When an O interstitial (O_i) in scheelite-type lutetium orthovanadate is calculated with r2SCAN with HSE06 band edges, the double donor level (1+/2+) above E_v is 0.61 eV, the double donor level (1+/2+) below E_c is 3.56 eV, the donor level (0/1+) above E_v is 1.16 eV, the donor level (0/1+) below E_c is 3.02 eV, the transition level (2-/0) above E_v is 2.77 eV and the transition level (2-/0) below E_c is 1.40 eV.
When Mg-site Zn (ZnMg) in rock-salt magnesium sulfide (space group Fm-3m) is calculated with r2SCAN with HSE06 band edges, the donor level (0/1+) above E_v is 0.16 eV and the donor level (0/1+) below E_c is 3.65 eV.
We ran HSE on a Bi antisite on the Se site (BiSe) in LaBi3Se6 (space group P21/m) (2e Wyckoff site, (x, y, z) = (0.57, 0.25, 0.4)) and found that its donor level (0/1+) above E_v is 0.15 eV, its donor level (0/1+) below E_c is 1.42 eV, its acceptor level (1-/0) above E_v is 0.41 eV and its acceptor level (1-/0) below E_c is 1.16 eV.
When Mg-site Cr (CrMg) in Mg2TeSe (space group Cm) (Wyckoff position 2a (0.23, 0, 0.74)) is calculated with r2SCAN+rVV10 with HSE06 band edges, the donor level (0/1+) above E_v is 0.79 eV, the donor level (0/1+) below E_c is 2.22 eV, the acceptor level (1-/0) above E_v is 2.09 eV and the acceptor level (1-/0) below E_c is 0.92 eV.
When a vacant Mg site (VMg) in LiMg2RuH7 (space group P63/mmc) is calculated with r2SCAN with HSE06 band edges (remark: further charges may be stable), the transition level (2-/0) above E_v is 2.87 eV and the transition level (2-/0) below E_c is 1.67 eV.
When S-site Cl (ClS) in P-copper(I) tetrathiomolybdate is calculated with HSE, the donor level (0/1+) above E_v is 0.90 eV and the donor level (0/1+) below E_c is 0.93 eV.
When a vacant Ti site (VTi) in PbTi2O6 (space group C2/m) is calculated with r2SCAN with HSE06 band edges, the donor level (0/1+) above E_v is 1.50 eV, the donor level (0/1+) below E_c is 0.73 eV, the acceptor level (1-/0) above E_v is 1.52 eV, the acceptor level (1-/0) below E_c is 0.71 eV, the double acceptor level (2-/1-) above E_v is 1.94 eV and the double acceptor level (2-/1-) below E_c is 0.28 eV.
We ran DD-RSH-CAM on Se-site F (FSe) in cinnabar-type mercury selenide (space group P3221) and found that its transition level (1-/1+) above E_v is 1.25 eV and its transition level (1-/1+) below E_c is 0.24 eV.
When Se-site Cl (ClSe) in GaSe2 (space group P1) (Wyckoff position 1a (0.5, 0.89, 0.24)) is calculated with HSE, the transition level (1-/1+) above E_v is 0.90 eV and the transition level (1-/1+) below E_c is 0.70 eV.
We ran HSE on the Sn-vacancy pair (SnIn–VP) in zinc-blende indium phosphide (space group F-43m) (remark: at or just beyond a band edge in HSE06) and found that its acceptor level (1-/0) above E_v is 1.39 eV and its acceptor level (1-/0) below E_c is -0.03 eV.
When Li-site Zn (ZnLi) in lithium hexahydridoplatinate(IV) (space group Fm-3m) is calculated with HSE, the donor level (0/1+) above E_v is 3.86 eV and the donor level (0/1+) below E_c is 0.03 eV.
We ran r2SCAN with HSE06 band edges on Sc vacancy in Sc2Se3 (space group Fddd) (site 16g at 0.12 0.12 0.38) (remark: further charges may be stable) and found that its transition level (1-/1+) above E_v is 0.34 eV, its transition level (1-/1+) below E_c is 1.12 eV, its transition level (3-/1-) above E_v is 0.48 eV and its transition level (3-/1-) below E_c is 0.98 eV.